DFT results

When an O atom (bonded to 2 Ga; to 2 Ga and 1 Zn without the defect; 1.68 Å from the defect) at interstitial H (charge +1; as a hydroxyl; nearest metals Ga at 2.3 Å, Ga at 2.4 Å, Ga at 2.6 Å, Ga at 3.3 Å and Ga at 3.3 Å) in amorphous Ga-Zn oxide (Ga:Zn = 2:1) is calculated with r²SCAN (remark: not checked against measurements; a learned potential made the glass; without the cell's charged background, about 0.2 eV higher per unit of positive charge; with the core hole its sign may differ), the initial-state ΔBE(O 1s) vs. the O mean in the defect-free film is -0.56 eV and the O 1s binding energy shift without final-state effects, relative to the same atom in the absence of the defect is -0.19 eV.
When the conversion of adsorbed Al(CH₃)₂Cl and adsorbed RuCl₄ into adsorbed Al(CH₃)₂Cl₂ and adsorbed RuCl₃ on Al/Ru-terminated RuAl(110) is calculated with RPBE//rev-vdW-DF2 (remark: this method puts whole depositions too far uphill; a bond is so stretched that an adsorbate may be little more than its pieces), the ΔE_rxn (species adsorbed separately) is 0.85 eV.
We ran PBEsol on rescaled r²SCAN geometries on the H-O pair (interstitial H and O off-centre on a vacant Ni site) in NiSi (Pnma) (MnP type structure, 96-site supercell, 4.38 Å apart, sharing no host neighbours, H beside 3 Ni and 2 Si, O beside 3 Si) (remark: not checked against measurements; may include binding to the vacancy beside O) and found that its pair binding energy (positive when binding is favorable) is 0.026 eV.
When Hf(cyclo[C(CH2)CHCHCHCH]) adsorbed on Hf/N-terminated HfN(100) is calculated with rev-vdW-DF2, the nearest surface N distance from adsorbate Hf is 2.14 Å, the shortest adsorbate-surface Hf-Hf bond length is 3.08 Å, the nearest surface Hf distance from adsorbate C is 2.56 Å, the maximum Hf–C bond distance in the adsorbate is 2.63 Å and the longest carbon-carbon bond length in the adsorbate is 1.47 Å.
We ran r²SCAN on Sn (tin) (I4₁/amd) (β-Sn-type lattice, uniaxial tension in the [110] direction, transverse and shear stresses relaxed) and found that its true stress in tension at 15% strain is 5.19 GPa.
When the reactant complex of the gas-phase reaction MoH2Cp2 + SiH(OSiH3)3 → MoH(Si(OSiH3)3)Cp2 + H2 (singlet; second reactant: a molecular model of a hydride; surface modeled: silica) is calculated with r²SCAN-D4//ωB97X-D3(BJ) (remark: not checked against measurements), the ΔH_298 with respect to the isolated reactants is -26.2 kJ/mol.
We ran RPBE on r²SCAN geometries on K at the Mo position in MoSi₂ (molybdenum disilicide) (I4/mmm) (Δμ_i ≤ 0 and vacancy E_f ≥ 0 as the only bounds on the rich limits, no limits from other compounds) (remark: not checked against measurements; may not be converged with the cell's size) and found that its heat of solution of bulk potassium at the Mo-rich limit is 8.60 eV and its heat of solution of bulk potassium at the Si-rich limit is 7.22 eV.
We ran r²SCAN on r²SCAN+rVV10 geometries on a C atom (bonded to H, 2 C and Ru; one of 4 alike) of intact adsorbed Ru(EtCp)2 on bare (100)-oriented copper surface (coverage = 0.99/nm2) (remark: partly dissociated, with a bond stretched by over 18%) and found that its initial-state Bader charge of C (no core hole) is -0.03 e.
When HCOOH* dissociation to HCOO* + H* on N(CH₃)₂/Mo(110) with 4.5 N(CH₃)₂ species/nm² (supercell area of 1.12 nm²) is calculated with harmonic transition-state theory on r²SCAN+rVV10//rev-vdW-DF2 (remark: the same calculation in rev-vdW-DF2 missed its lab check on clean surfaces' barriers; the layer rearranges into a higher form than its reference, and a lower one may exist; an adsorbed state may be short-lived; the barrier may be too high, as the path starts above the reactants' lowest state), the log10 of the backward rate constant in site⁻¹ s⁻¹ at 300 °C and unit coverages is -2.6.
We ran r²SCAN ΔSCF on C on O's site next to Sn on Ga's site in β-Ga2O3 (C2/m) (charge -1, on the O site with 4 Ga at 1.87 to 2.07 Å and the Ga site with 6 O at 1.94 to 2.07 Å, atom: Sn with 1 C at 2.06 Å and 5 O at 2.06 to 2.21 Å, part of the defect) (remark: such values missed their lab check, which had only other elements) and found that its Sn 3d core-level binding energy shift relative to substitutional Sn on the Ga site in charge state +1 is -1.73 eV, its initial-state Sn 3d binding-energy shift with respect to the Sn_Ga defect with charge +1 is -1.50 eV and its core-hole screening contribution to the Sn 3d binding-energy shift with respect to substitutional Sn_Ga with charge +1 is -0.23 eV.
When an O atom (bonded to 2 Ga and 1 Zn; 3.13 Å from the defect) at an O vacancy holding one H (charge +1; as H on metal; the missing O was bonded to 3 In; nearest metals In at 2.1 Å, In at 2.2 Å, In at 2.6 Å, Ga at 2.7 Å and Ga at 3.2 Å) in amorphous In-Ga-Zn-O (In:Ga:Zn = 2:1:3) is calculated with LAK on r²SCAN geometries (remark: such values missed their lab check; a learned potential made the glass), the oxygen-17 quadrupolar coupling C_Q is 4.41 MHz.
We ran harmonic transition-state theory on r²SCAN+rVV10//rev-vdW-DF2 on the reaction Al(N(CH3)2)2(Cp)* → Al(N(CH3)2)(Cp)* + N(CH3)2* on Al/Cu-terminated η2-CuAl(001) (axes b < c < a) (remark: the same calculation in rev-vdW-DF2 missed its lab check on barriers; an adsorbate's ring lies on the surface, and has nearly left its metal) and found that its log10 of the forward rate constant in s⁻¹ at 200 °C is 7.1, its log10 of the forward rate constant in s⁻¹ at 300 °C is 8.6 and its log10 of the forward rate constant in s⁻¹ at 400 °C is 9.6.